Na₂PbSiSe₄ (No. 121) by PBEsol (remark: without LO-TO splitting) => highest optical phonon frequency at Γ 403 cm^-1
Hf4SnSSe9 (Cm) by optB88-vdW => computed E_g^dir 0.837 eV
MgCd3Hf4N8 (C2) by TM (remark: doubtful: it includes the strain energy of another functional's geometry) => E_f -0.9 eV/atom
Cu₂HgSnS₂Se₂ (No. 40) by PET-OMat-S (machine-learned potential) => S-wave velocity of the polycrystalline material 1.874 km/s, elastic-constant Debye temperature T_D 218.2 K
KGeBiI₆ (No. 149) by PET-OMat-S+D3(BJ) (machine-learned potential) (remark: without LO-TO splitting) => highest optical phonon frequency at Γ 146 cm^-1
SnC (R-3m), on the lattice of GeC by r2SCAN => density of states N(E) averaged over approximately E_F ± 0.2 eV 0.112 states/eV per atom
C₅₂H₄₆O₄ (No. 2) by M06-2X => computed VBM–CBM gap 4.9 eV
cesium barium fluoride Cs₂BaF₄ (No. 139) by r2SCAN+D4 => electron band mass 0.50 mₑ
BeCdGe₂As₄ (No. 82) by EV93 => computed E_g^dir 0.709 eV
copper indium gallium oxide Cu₂InGaO₄ (No. 166) by SevenNet-l3i5 (machine-learned potential) => elastic constant C44 26.45 GPa, polycrystalline Poisson's ratio ν (Hill average) 0.362, longitudinal wave speed c_L in a polycrystal 5.689 km/s, S-wave velocity of the polycrystalline material 2.647 km/s, elastic-constant Debye temperature T_D 379.8 K
Ca2HfBiO6 (P-1), on the lattice of Ba2HfBiO6 by r2SCAN => mean nearest-neighbour (NN) spacing 2.217 Å, average Ca-site bond length (12 nearest neighbors) 3.046 Å
Cd₂Al₂Se₃Te₂ (No. 164), +3% (0001) biaxial strain, out-of-plane dimension fixed by r2SCAN+D3(BJ) => computed VBM–CBM gap 1.5 eV